{"compound": "non-crystalline Ga-Zn oxide of metal composition Ga:Zn = 2:1", "system": "O atom (bonded to 3 Ga; 2.86 Å from the defect) at an O vacancy with one H 2.6 Å away (charge -1; as H on metal; the missing O was bonded to 3 Ga; the metals nearest to the vacant site are Ga at 1.4 Å, Ga at 1.6 Å, Ga at 2.2 Å, Ga at 3.4 Å and Zn at 3.4 Å)", "method": "r²SCAN", "remark": "such values missed their lab check; a learned potential made the glass; metals trap two of the electrons", "¹⁷O quadrupole coupling C_Q (eQV_zz/h) [MHz]": 5.47, "quadrupole asymmetry parameter η": 0.84}
{"compound": "amorphous Ga-Zn oxide (Ga:Zn = 1:5)", "system": "O atom (bonded to 1 Ga and 2 Zn; 3.04 Å from the defect) at interstitial H (charge -1; as H on metal; nearest metals Zn at 1.6 Å, Zn at 1.7 Å, Zn at 2.5 Å, Zn at 3.0 Å and Ga at 3.0 Å)", "method": "r²SCAN", "remark": "such values missed their lab check; a learned potential made the glass; usually not the lowest form at this charge; includes a lasting rearrangement of the glass", "¹⁷O quadrupole coupling C_Q (eQV_zz/h) [MHz]": 4.41, "quadrupole asymmetry parameter η": 0.45}
{"compound": "non-crystalline In-Zn oxide of metal composition In:Zn = 1:5", "system": "O atom (bonded to 1 In and 3 Zn; 2.65 Å from the defect) at an O vacancy holding one H (charge -1; as H on metal; the missing O was bonded to 1 In and 3 Zn; nearest metals Zn at 1.6 Å, Zn at 1.9 Å, In at 2.1 Å, Zn at 2.5 Å and Zn at 3.1 Å)", "method": "r²SCAN", "remark": "such values missed their lab check; a learned potential made the glass; it may ionize in a larger cell; metals trap two of the electrons, and in HSE06 such forms are almost never as stable as charge +1", "¹⁷O quadrupole coupling C_Q (eQV_zz/h) [MHz]": -2.73, "quadrupole asymmetry parameter η": 0.39}
{"compound": "non-crystalline In-Zn oxide of metal composition In:Zn = 1:2", "system": "O atom (bonded to 2 In and 2 Zn; 3.37 Å from the defect) at interstitial H (charge +1; as a hydroxyl; nearest metals Zn at 2.5 Å, In at 2.6 Å, Zn at 2.6 Å, Zn at 2.6 Å and In at 3.0 Å)", "method": "HSE06 on r2SCAN geometries", "remark": "such values missed their lab check; a learned potential made the glass; includes a lasting rearrangement of the glass", "¹⁷O quadrupole coupling C_Q (eQV_zz/h) [MHz]": -2.22}
{"compound": "non-crystalline Ga-Zn oxide of metal composition Ga:Zn = 1:1", "system": "O atom (bonded to 2 Ga and 1 Zn; 3.15 Å from the defect) at an O vacancy (charge +2; the missing O was bonded to 2 Ga and 1 Zn; nearest metals Zn at 1.6 Å, Ga at 2.2 Å, Ga at 2.6 Å, Zn at 3.2 Å and Ga at 3.3 Å)", "method": "LAK on r2SCAN geometries", "remark": "such values missed their lab check; a learned potential made the glass; includes a lasting rearrangement of the glass", "¹⁷O quadrupole coupling C_Q (eQV_zz/h) [MHz]": 4.35}
{"compound": "amorphous In-Ga-Zn oxide (In:Ga:Zn = 4:1:1)", "system": "O atom (bonded to 3 In at 2.05 to 2.06 Å), defect-free, quenched sample 5", "method": "r²SCAN", "remark": "such values missed their lab check; a learned potential made the glass", "¹⁷O quadrupole coupling C_Q (eQV_zz/h) [MHz]": 5.24, "quadrupole asymmetry parameter η": 0.32}
{"compound": "amorphous In-Zn oxide (In:Zn = 1:3)", "system": "O atom (bonded to 2 In and 2 Zn; 2.91 Å from the defect) at an O vacancy holding one H (charge -1; as H on metal; the missing O was bonded to 3 In and 1 Zn; nearest metals Zn at 1.8 Å, In at 1.9 Å, Zn at 2.0 Å, In at 2.8 Å and In at 3.7 Å)", "method": "LAK on r2SCAN geometries", "remark": "such values missed their lab check; a learned potential made the glass; it may ionize in a larger cell; metals trap two of the electrons, and in HSE06 such forms are almost never as stable as charge +1; includes a lasting rearrangement of the glass; the sign means little, as η is near 1", "¹⁷O quadrupole coupling C_Q (eQV_zz/h) [MHz]": 2.40}
{"compound": "non-crystalline In-Zn oxide of metal composition In:Zn = 2:1", "system": "O atom (bonded to 4 In; 2.67 Å from the defect) at an O vacancy with one H 2.5 Å away (charge -1; as H on metal; the missing O was bonded to 4 In; the metals nearest to the vacant site are In at 1.6 Å, In at 1.9 Å, In at 2.4 Å, In at 2.6 Å and Zn at 3.6 Å)", "method": "r²SCAN", "remark": "such values missed their lab check; a learned potential made the glass; it may ionize in a larger cell; metals trap two of the electrons, and in HSE06 such forms are almost never as stable as charge +1", "¹⁷O quadrupole coupling C_Q (eQV_zz/h) [MHz]": -2.21, "quadrupole asymmetry parameter η": 0.76}
{"compound": "In-Ga-Zn oxide (amorphous, 3:2:1 metal atomic ratio)", "system": "O atom (bonded to 2 In, 1 Ga and 1 Zn; 3.77 Å from the defect) at an O vacancy holding two H (charge +2; as one H on metal and a hydroxyl; the missing O was bonded to 2 In and 1 Ga; nearest metals In at 2.0 Å, In at 2.1 Å, Ga at 2.8 Å, Ga at 3.0 Å and Ga at 3.4 Å)", "method": "HSE06 on r2SCAN geometries", "remark": "such values missed their lab check; a learned potential made the glass", "¹⁷O quadrupole coupling C_Q (eQV_zz/h) [MHz]": -2.69}
{"compound": "non-crystalline In-Ga oxide of metal composition In:Ga = 1:2", "system": "O atom (bonded to 2 In and 1 Ga; 3.44 Å from the defect) at an O vacancy holding one H (charge -1; as H on metal; the missing O was bonded to 2 In and 1 Ga; nearest metals In at 1.9 Å, In at 1.9 Å, Ga at 1.9 Å, In at 3.3 Å and Ga at 3.5 Å)", "method": "HSE06 on r2SCAN geometries", "remark": "such values missed their lab check; a learned potential made the glass; metals trap two of the electrons, and in HSE06 such forms are almost never as stable as charge +1", "¹⁷O quadrupole coupling C_Q (eQV_zz/h) [MHz]": 5.81}
{"compound": "InGaZnO₄ (amorphous)", "system": "O atom (bonded to 1 In, 1 Ga and 1 Zn; 3.08 Å from the defect) at an O vacancy with one H 4.2 Å away (charge -1; as H on metal; the missing O was bonded to 2 In, 1 Ga and 1 Zn; the metals nearest to the vacant site are In at 1.6 Å, In at 2.0 Å, Zn at 2.2 Å, Ga at 3.3 Å and Ga at 3.4 Å)", "method": "LAK on r2SCAN geometries", "remark": "such values missed their lab check; a learned potential made the glass; metals trap two of the electrons, and in HSE06 such forms are almost never as stable as charge +1", "¹⁷O quadrupole coupling C_Q (eQV_zz/h) [MHz]": 4.41}
{"compound": "In-Ga-Zn oxide (amorphous, 2:1:2 metal atomic ratio)", "system": "O atom (bonded to 2 In and 2 Ga; 3.25 Å from the defect) at an O vacancy with one H 2.3 Å away (charge -1; as H on metal; the missing O was bonded to 2 In and 1 Zn; the metals nearest to the vacant site are In at 1.6 Å, In at 1.8 Å, Zn at 2.3 Å, Zn at 2.8 Å and Zn at 3.3 Å)", "method": "LAK on r2SCAN geometries", "remark": "such values missed their lab check; a learned potential made the glass; metals trap two of the electrons, and in HSE06 such forms are almost never as stable as charge +1", "¹⁷O quadrupole coupling C_Q (eQV_zz/h) [MHz]": 2.03}